DFT results

crystal, space group, case, functional, remark, result
bare AlN(10-10), -, "Al atom (in AlCl2; bonded to 2 Cl, and to 2 N and Al of the surface) of reacted AlCl3 (split into AlCl2 (on Al and N) and Cl (on Al)), coverage 1.08 per nm²", r2SCAN ΔSCF on r2SCAN+rVV10 geometries, not checked against measurements; other products may be lower, Al 2p3/2 binding energy shift relative to Al bonded to 3 Cl in gas-phase AlCl3 -2.75 eV; initial-state contribution to the Al 2p3/2 core-level shift relative to Al bonded to 3 Cl in gas-phase AlCl3 -1.15 eV; final-state contribution to the Al 2p3/2 core-level shift relative to Al bonded to 3 Cl in gas-phase AlCl3 -1.60 eV
an isolated pair of neutral Y and Pt atoms, -, "lowest electronic state found, the interaction energy over the bare nuclei's repulsion", scalar-relativistic r2SCAN, not checked against measurements, screening function at an interatomic distance of 0.8 Å 0.0119; screening function at an interatomic distance of 0.9 Å 0.00804; screening function at an interatomic distance of 1 Å 0.00542
organosilicate glass (SiCOH) with CH3/Si = 1/3 (Si30C10O55H30 model), -, "one Ne atom, energetically preferred site in one glass model, centered 2.84 Å from the nearest atom of the unperturbed network, closest approach Ne–H at 2.84 Å, guest at rest", r2SCAN+rVV10, the glass is a bond-switching model, "largest harmonic wavenumber of the guest species with the host immobilized 60 cm-1; 2nd highest harmonic frequency from the guest-only partial Hessian 50 cm-1; ω_harm of the guest (3rd highest mode, fixed host) 30 cm-1"
Ge, P63/mmc, "interstitial Na at the I3 (T2) stacking fault on (0001), charge +1, relative to its lowest site in the bulk", r2SCAN (VASP), not checked against measurements, site energy at 0.0 Å from the fault center with 6 Ge neighbors 0.016 eV; site energy at 2.9 Å from the fault center with 4 Ge neighbors 0.529 eV; site energy at 3.7 Å from the fault center with 4 Ge neighbors 0.529 eV
pristine Ru(0001), -, "reaction [C5HF6O2]* + HfCl4 → Cl* + [C5HF6O2]HfCl3* at a full inhibitor layer of hexafluoroacetylacetone (enol) (bound by Hhfac → C5HO2F6* + ½ H2; 2.5 per nm²), 1.57 nm² supercell, gas pressure 10 Pa", transition-state theory on optB88-vdW//r2SCAN+rVV10, "not checked against measurements; from a constrained structure, not a true saddle; the product can fall back, so it assumes a further step that takes 1 s; the top may be a constrained point on the way into the layer; with estimated vibrations", "lg(r_net / s⁻¹) per site, competing pathways excluded, T = 150 °C -9.8; lg(r_net / s⁻¹) per site, competing pathways excluded, T = 250 °C -10.5; lg(r_net / s⁻¹) per site, competing pathways excluded, T = 350 °C -10.9"
an isolated pair of neutral Tc and La atoms, -, lowest electronic state found, scalar-relativistic r2SCAN, -, energy difference ΔE between the second-lowest and lowest electronic configurations found at a separation of 0.6 Å 0.44 eV; energy difference ΔE between the second-lowest and lowest electronic configurations found at a separation of 0.7 Å 0.74 eV; energy difference ΔE between the second-lowest and lowest electronic configurations found at a separation of 0.8 Å 0.21 eV; energy difference ΔE between the second-lowest and lowest electronic configurations found at a separation of 0.9 Å 0.02 eV; energy difference ΔE between the second-lowest and lowest electronic configurations found at a separation of 1.8 Å 0.36 eV; energy difference ΔE between the second-lowest and lowest electronic configurations found at a separation of 2 Å 0.35 eV
adsorbed-state conversion of Ti(NH)Br3 into Ti(HBr)NBr2 on (100)-oriented TiN with nitrogen/titanium surface termination, -, -, harmonic transition-state theory on optB88-vdW//rev-vdW-DF2, the same calculation in rev-vdW-DF2 missed its lab check on barriers, "200 °C forward rate constant, log10(k/s⁻¹) -12.7; 300 °C forward rate constant, log10(k/s⁻¹) -7.9; 400 °C forward rate constant, log10(k/s⁻¹) -4.6"
gas-phase reaction Zr(NMe2)4 → Zr(NMe2)3 + NMe2, -, -, PBE0-D3(BJ), not checked against measurements, "bond dissociation enthalpy, ΔH_298 350.6 kJ mol⁻¹; molar reaction entropy Δ_rS_m at 298 K and 1 bar 181 J/(mol K)"
HCHO adsorbed on Al/Ni-terminated NiAl(110), -, -, optB88-vdW//rev-vdW-DF2, the same calculation in rev-vdW-DF2 missed its lab check on binding energies, "ΔG of adsorption at 200 °C and a pressure of 10 Pa, harmonic adsorbate model 0.06 eV; ΔG of adsorption at 300 °C and a pressure of 10 Pa, harmonic adsorbate model 0.32 eV; ΔG of adsorption at 400 °C and a pressure of 10 Pa, harmonic adsorbate model 0.58 eV"
titanium–nickel neutral-atom pair in isolation, -, "pair energy minus the sum of the isolated-atom energies, lowest state found", scalar-relativistic LDA, not checked against measurements, interaction energy ΔE_int at 0.5 Å 1078.3 eV; interaction energy ΔE_int at 0.6 Å 545.6 eV; interaction energy ΔE_int at 0.7 Å 294.3 eV; interaction energy ΔE_int at 0.8 Å 168.1 eV; interaction energy ΔE_int at 0.9 Å 98.61 eV; interaction energy ΔE_int at 1 Å 57.03 eV
amorphous SiO2 with 4.1×10¹⁴ OH/cm², -, "dichlorobis(cyclopentadienyl)hafnium adsorbed on a full inhibitor layer of (dimethylamino)trimethylsilane (bound by SiMe3(NMe2) + H* → SiC3H9* + C2H7N; 2.8 per nm²), less one molecule per cell,, in-plane cell area 1.45 nm²", transition-state theory on HSE06-D3(BJ)//r2SCAN+rVV10, not checked against measurements; one patch of a glass that a learned potential made; the slab has a lower form; with estimated vibrations, "Arrhenius parameter E_a of molecular desorption at 250 °C 0.84 eV; lg(k_des/s⁻¹), molecular desorption, T = 150 °C 7.6; lg(k_des/s⁻¹), molecular desorption, T = 250 °C 9.6; lg(k_des/s⁻¹), molecular desorption, T = 350 °C 10.8"
gaseous AsPhCl2, -, name: dichloro(phenyl)arsine, ωB97M-V//ωB97X-D3(BJ), not checked against measurements, vertical IE 9.49 eV; first adiabatic ionization energy 9.07 eV; vertical electron affinity EA_v 0.10 eV; electron affinity E(optimized neutral) − E(optimized anion) 1.56 eV; anion VDE 3.57 eV
"antiparallel-stacked ZrSe2 bilayer (interlayer sliding, AbC AcB → AbC BaC)", -, "at 1 GPa vertical pressure, sites listed from the bottom up, capitals for anions", r2SCAN+rVV10, not checked against measurements, single-layer 2D elastic constant C11 72.7 N/m; single-layer 2D elastic constant C12 13.8 N/m
rutile TiO2, No. 136, "F_O defect, charge 0, spin 1/2, about Cs symmetry, nucleus: O with 3 Ti at 1.90 to 2.04 Å, 2.04 Å from the atom with the most spin", PBEsol on HSE06 geometries, "the sign means little, as η is near 1", ¹⁷O quadrupole coupling constant 1.12 MHz
gaseous SnMe2(NH2), -, name: amidodimethyltin, ωB97X-D3(BJ), -, E_ZPE 2.639 eV
a-InZnO (In:Zn = 5:1), -, "O atom (bonded to 3 In; 2.75 Å from the defect) at interstitial H (charge +1; as a hydroxyl; nearest metals In at 2.4 Å, In at 2.5 Å, In at 2.6 Å, In at 2.8 Å and In at 3.3 Å)", r²SCAN, "not checked against measurements; a learned potential made the glass; without the cell's charged background, about 0.2 eV higher per unit of positive charge; with the core hole its sign may differ", "initial-state contribution to the O 1s binding energy shift from the average over O atoms in the defect-free film -0.03 eV; O 1s BE shift (initial state only, same atom, defective minus pristine) 0.03 eV"